Crystal  Symmetry  Functional  Magnetic moment per atom [μ_B/atom]
Sc2Hf2GeSi2Se  Cmcm  r2SCAN  0.00